C in Fd-3m, W on C's site, charge -1, 1 unpaired electron
functional: HSE
remark: rough, as its electronic state depends on the k-points
W–C distance to the 4 nearest C neighbors: 1.86 Å